Simulation summary

formula; case; method; remark; core-level Hf 4f7/2 binding energy (from the vacuum level of the adsorbate-free surface, calibrated to one measured line) [eV]
β-Si3N4(0001) with 6.0 F and 6.0 NH per nm²; "Hf atom (in C4H12HfO4; bonded to 4 O, and to F of the surface) of reacted Hf(OMe)4 (turned into C4H12FHfO4 (with F from the slab, on Si)), coverage 0.67 per nm²"; r²SCAN ΔSCF on r²SCAN+rVV10 geometries; "its lab check passed, but had no case like this; its calibration, in a metal, may not carry over; other products may be lower; less sure for a transition metal in a compound"; 21.41